[HSEsol] sinoite (disilicon dinitride oxide), Si-site Al complexed with Si-site P, lowest-energy structure taken separately for each charge (remark: the supercell may bias an open shell's anisotropy; not checked against measurements): slope of the formation energy with tensile biaxial strain in the (001) plane (charge +1, Fermi level at the valence band top) = 21 meV/%, slope of the formation energy with tensile strain under uniaxial stress along [100] (charge +1, Fermi level at the valence band top) = -2 meV/%
[DLPNO-CCSD(T)/CBS//B3LYP-D4 plus ωB97M-V/SMD solvation] oxidation of the Si–Si bond in the silicon cluster model Si(SiH3)2F-SiH3 by ClO⁻ in aqueous solution, stepwise oxidation mechanism, 3 additional explicit waters, etchant concentration 1 mol/L (remark: this method missed its lab check; rough, as its top isn't a saddle; only the oxidant's O transfer was searched, and its Cl transfer may be much faster): Gibbs energy barrier at 25 °C (largest rise from the reactants or any minimum reached first) = 42.4 kJ/mol, log10 of the Eyring rate per bond in s⁻¹ (25 °C, 1 mol/L of etchant) = 5.4
[HSE06] MgO (magnesium oxide) [No. 225], Mg-site Rh, charge +2, spin 1/2, about D4h symmetry, nucleus: Rh with 6 O at 1.99 to 2.04 Å, part of the defect and with the most spin (remark: transition-metal guests' couplings missed their lab check; the orbital term is left out, and may be large): isotropic ¹⁰³Rh hyperfine coupling a = 43.3 MHz, axial ¹⁰³Rh hyperfine coupling b (A∥ = a + 2b) = 25.1 MHz
[r²SCAN+rVV10] CH3COOH adsorbed on clean ZrN(100), non-dissociative adsorption, θ = 0.73 nm⁻² (remark: at best metastable, as a reacted form is lower in r2SCAN+rVV10): shortest bond from adsorbate C to surface Zr = 2.41 Å, shortest bond from adsorbate O to surface Zr = 2.07 Å, largest change in C-O bond length on adsorption = 0.208 Å, largest change in C-H bond length on adsorption = 0.017 Å, largest change in C-C bond length on adsorption = 0.016 Å
[PBEsol on rescaled r²SCAN geometries] NiAl (nickel monoaluminide) [No. 221], silicon–oxygen pair, where silicon replaces aluminum and oxygen is displaced from the center of a vacant nickel site,, isostructural with CsCl, 108 sites per supercell, pair at 4.56 Å with a nominal site separation of 4.75 Å, coordination shells sharing no host atoms, 4 aluminum and 1 nickel atoms around the oxygen (remark: not checked against measurements; may include binding to the vacancy beside O): binding energy (positive if they attract) = 0.031 eV
[LDA] monoclinic P21/c ZrO2 co-doped with Y (3.12%) and V (3.12%) on the cation sublattice, zero pressure, one Zr30YVO64 SQS (remark: not checked against measurements): energy relative to the polar Pca21 phase = -34.1 meV per formula unit
[r²SCAN-D4//ωB97X-D3(BJ)] gas-phase oxidative addition Ru(acac)2(CO) + N2H4 → Ru(acac)2(NH2)2(CO), acac: acetylacetonate (remark: the same calculation in ωB97M-V missed its lab check on activation energies; spin-contaminated): transition-state enthalpy at 298 K (relative to the separated reactants, singlet path, step 1 of 2) = 15.2 kJ/mol
[r²SCAN+rVV10//rev-vdW-DF2] reaction NiCp2* → Ni(cyclo[CCHCHCHCH])(Cp)* + H* on Ni/Si-terminated NiSi(111) precovered with 5.2 Cl per nm², slab cell with a surface area of 1.54 nm² (remark: the same calculation in rev-vdW-DF2 missed its lab check on clean surfaces' barriers; the layer rearranges into a higher form than its reference, and a lower one may exist; the search may have missed a lower arrangement of the layer; any barrier to entering the layer is left out): energy of the transition state relative to the gas-phase reactant = 0.13 eV